DFT results

Task: estimate the r2SCAN+U+rVV10 result for Fr2KCrCl6 in Fm-3m.
Answer: formation enthalpy -1.98 eV per atom